Simulation summary

compound; space group; theory; remark; result
SnGeSe2; Pmc21; r2SCAN+rVV10 and r2SCAN; signs depend on the cell's orientation; "piezoelectric modulus d15 -3.6 pC/N; piezoelectric modulus d24 -6.1 pC/N; piezoelectric modulus d31 -1.0 pC/N; piezoelectric modulus d32 -3.8 pC/N; piezoelectric modulus d33 -14.3 pC/N"
Y2Ag2SeS3; Cm; r²SCAN; signs depend on the cell's orientation; "piezoelectric modulus d11 1.5 pC/N; piezoelectric modulus d12 -0.5 pC/N; piezoelectric modulus d13 -0.9 pC/N; piezoelectric modulus d15 -1.5 pC/N; piezoelectric modulus d24 4.5 pC/N; piezoelectric modulus d26 -3.5 pC/N"
NbO(PO4); Pna21; r²SCAN; signs depend on the cell's orientation; "piezoelectric modulus d15 0.0 pC/N; piezoelectric modulus d24 -0.6 pC/N; piezoelectric modulus d31 0.8 pC/N; piezoelectric modulus d32 3.4 pC/N; piezoelectric modulus d33 -1.7 pC/N"
magnesium aluminum telluride MgAl2Te4; I-42m; r2SCAN+rVV10 and r2SCAN; signs depend on the cell's orientation; "piezoelectric modulus d14 -5.3 pC/N; piezoelectric modulus d36 -3.9 pC/N"
zirconium nickel antimonide Zr3Ni3Sb4; I-43d; r²SCAN; signs depend on the cell's orientation; piezoelectric modulus d14 -17.5 pC/N
hafnium zirconium sulfide HfZrS6; Pm; r2SCAN+rVV10 and r2SCAN; signs depend on the cell's orientation; "piezoelectric modulus d11 0.0 pC/N; piezoelectric modulus d12 0.0 pC/N; piezoelectric modulus d13 0.1 pC/N; piezoelectric modulus d15 0.7 pC/N; piezoelectric modulus d24 0.2 pC/N; piezoelectric modulus d26 0.0 pC/N"
CuNi2AsO6; R3; r2SCAN+U and HSE06; signs depend on the cell's orientation; "piezoelectric modulus d11 -3.4 pC/N; piezoelectric modulus d14 5.2 pC/N; piezoelectric modulus d15 -13.4 pC/N; piezoelectric modulus d22 -2.5 pC/N; piezoelectric modulus d31 0.7 pC/N; piezoelectric modulus d33 -5.3 pC/N"
magnesium mercury sulfide Mg3HgS4; Pmn21; r²SCAN; signs depend on the cell's orientation; "piezoelectric modulus d15 14.0 pC/N; piezoelectric modulus d24 13.6 pC/N; piezoelectric modulus d31 5.0 pC/N; piezoelectric modulus d32 5.1 pC/N; piezoelectric modulus d33 -9.9 pC/N"